Computed values

* Al7AsP2Sb4 (space group R3m, no. 160): DFT-r2SCAN formation energy -0.4 eV/atom